When rhombohedral Ti<sub>2</sub>CuS<sub>4</sub> is calculated with HSE06, the max abs(m) in Ti atomic spheres is 0.81 Bohr magnetons.
When trigonal Sc<sub>2</sub>LiCs<sub>3</sub>Cl<sub>9</sub> (P-3m1) is calculated with HSE06, the max abs(m) in Sc atomic spheres is 0.33 Bohr magnetons.